Calculated properties

wurtzite GaN alloyed with Mg and Si at 16.7% and 16.7% of the cation sites, respectively, film orientation (0001), 0% biaxial strain, single quasi-random Ga32Mg8Si8N48 supercell, mono-domain | r2SCAN (remark: not checked against measurements) | elastic constant C11: 341 GPa | elastic constant C12: 126 GPa | elastic constant C13: 96 GPa | elastic constant C33: 356 GPa | elastic constant C44: 95 GPa
a-In–Ga–Zn–O with cation ratio In:Ga:Zn = 3:1:2, O atom (bonded to 3 In and 1 Zn; 3.55 Å from the defect) at interstitial H (charge -1; as a hydroxyl; nearest metals Zn at 2.5 Å, Ga at 2.9 Å, In at 2.9 Å, Ga at 2.9 Å and In at 3.0 Å) | r2SCAN (remark: such values missed their lab check; a learned potential made the glass; it may ionize in a larger cell; metals trap two of the electrons, and in HSE06 such forms are almost never as stable as charge +1) | nuclear quadrupole coupling constant C_Q of ¹⁷O: 1.99 MHz | EFG asymmetry parameter η: 0.62
InGaZnO4 (space group R3m) doped with 1.4×10²¹ cm⁻³ Nb on 11.1% of the Zn sites, crystalline, separate Ga and Zn layers, periodic dopants (q = 0), undoped r2SCAN cell, w/o SOC | LAK on r2SCAN geometries (remark: the same calculation in HSE06 missed its lab check) | optical effective mass for E ∥ c (pure host, rigid bands, equal electron count): 0.518 m₀ | m*_opt ⊥ c (undoped host, rigid bands, same n): 0.444 m₀
zinc-blende SiGe in F-43m, interstitial Zn, an ordered alloy, net spin 1 μB at charge +1 and 0 μB at charge 0 | HISS | mass-weighted lattice relaxation ΔQ between the +1 and 0 charge states: 0.42 amu^½ Å | largest atom displacement on changing charge state, +1/0: 0.02 Å